With ωB97M-V/SMD//B3LYP-D4 with no outer waters, we obtain for aqueous H3PO4 (singlet, protonated at phosphoryl O ×3; ligand, in any protonation state: phosphate) an intrinsic atomic orbital (IAO) charge of the most negative donor atom of -1.07 e and an IAO partial charge of the most positively charged hydrogen atom of 0.447 e.

Calculations on the oxygen vacancy paired with a hydrogen interstitial defect (V_O–H_i) in zinc monoxide (ZnO) (N↑ − N↓ equivalent to 0 μB at q = +3 and 1 μB at q = +2, higher-lying local minimum at q = +3) with HISS (remark: one charge is never the lowest (negative U); the pair isn't bound at some charges; from an extrapolated curve; such values missed their lab check) yield a structural relaxation energy of the q = +2 state from the atomic positions of the q = +3 state of 1.19 eV.

Calculations on the gas-phase dissociation CuCl(vtms)⁻ → CuCl⁻ + SiMe3(vinyl) (vtms: vinyltrimethylsilane) with ωB97M-V//ωB97X-D3(BJ) (remark: not checked against measurements) yield a dissociation energy at 0 K of 1.20 eV.

Calculations on an O vacancy near the interface of monoclinic HfO2(001) on amorphous SiO2 (5.9 Å into the monoclinic HfO2 from interface 1, total charge +1, reaction: H in the O vacancy → the vacancy + H on a nearby anion) with r2SCAN (remark: one path at one site in one model; not checked against measurements) yield an energy change of the reaction (products minus reactants) of 2.93 eV.

Calculations on the reaction AlH(CH3)2F* → AlH(CH3)2* + F* on Al/Ir-terminated IrAl(110) with rev-vdW-DF2 (remark: this method missed its lab check; a bond is so stretched that an adsorbate may be little more than its pieces) yield a transition-state energy relative to the adsorbed reactant of 1.15 eV.

Calculations on a single gas-phase pair of neutral Ni and Sb atoms (CM-frame energies, classical scattering off the repulsive wall of the lowest electronic state found) with scalar-relativistic LDA (remark: not checked against measurements) yield a momentum-transfer cross section at 100 eV of 4.27 Å², a momentum-transfer cross section at 300 eV of 2.77 Å², a momentum-transfer cross section at 1000 eV of 1.51 Å² and a momentum-transfer cross section at 3000 eV of 0.803 Å².

With ωB97X-D3(BJ), we obtain for gaseous Ta(NEt)H3⁻ (doublet, anion of: (ethylimido)trihydridotantalum) a Ta Hirshfeld charge of 0.17 e, a Hirshfeld charge on the ethylimido ligand of -0.47 e, a Hirshfeld charge of the least positive terminal H on the central Ta of -0.24 e, a max. Hirshfeld charge per terminal H on central Ta of -0.23 e, a Hirshfeld spin density on Ta of 0.91 and a Hirshfeld spin population on the ethylimido ligand of 0.00.

Calculations on SiBr4 in the solid state (molecular crystal, space group P21/c, Z = 4 in the primitive cell) with rev-vdW-DF2 (remark: this method missed its lab check on differences between like compounds; this functional's sublimation energies depend on the pseudopotentials) yield a vibrationless sublimation energy Δ_subE at 0 K of 62.7 kJ/mol, a subl. enthalpy (298 K) of 57.8 kJ/mol, a negative of the intermolecular lattice energy of 62.8 kJ/mol and a molecular relaxation energy (gas-phase minimum minus isolated molecule at its crystal geometry) of -0.1 kJ/mol.

With ωB97M-V//ωB97X-D3(BJ), we obtain for the gas-phase dissociation SiCl3(OPh)⁺ → SiCl2(OPh)⁺ + Cl (remark: not checked against measurements) a dissociation energy at 0 K of 3.52 eV.

With rev-vdW-DF2, we obtain for the reaction Ru(C6H6)(tmm)* → Ru(cyclo[CCHCHCHCHCH])(tmm)* + H* on Ru(0001) (tmm: trimethylenemethane) (remark: this method puts whole depositions too far uphill) a reaction energy with each species adsorbed separately of -3.18 eV.

With RPBE, we obtain for tantalum on a lattice site (Ta_Co) in hcp cobalt metal (remark: this method missed its lab check) a defect relaxation volume of 6.0 Å3, a dE_f/dε for biaxial strain in the (001) plane, tension positive of -105 meV/% and a dE_f/dε (uniaxial stress ∥ [100], tensile ε > 0) of -30 meV/%.

Calculations on the reaction GeH2* → GeH* + H* (decomposition of an adsorbed fragment; the group's H moves to a surface Ge atom that is bonded to its site) bridging neighbouring atoms of two dimers in one row (Ge and Ge) on otherwise unpassivated Si(001)-(2×1) with Ge in the topmost layer (cell cross-section 2.36 nm² parallel to the surface) with transition-state theory on HSE06-D3(BJ)//r²SCAN+rVV10 (remark: r2SCAN+rVV10 missed its lab check on barriers; a lower path may exist; the reference surface relaxed to a lower form) yield a log10 k (k in s⁻¹) at 400 °C of 4.9, a log10 k (k in s⁻¹) at 600 °C of 6.8, a log10 k (k in s⁻¹) at 800 °C of 8.0 and a log10 k (k in s⁻¹) at 1000 °C of 8.8.